Simulation summary

Formula & Space group & System & Functional & Distance from the O atom to its nearest neighbour, Al (charge +1) [Å] & Displacement of the O atom from the lattice site (charge +1) [Å] & Distance from the O atom to its nearest neighbour, Al (charge -1) [Å] & Displacement of the O atom from the lattice site (charge -1) [Å] \\
\hline
ordered In0.25Al0.75P & P-43m, No. 215 & oxygen incorporated on the phosphorus sublattice (O(P)), alloy with ordered site occupancies & r²SCAN & 1.85 & 0.56 & 1.76 & 1.02 \\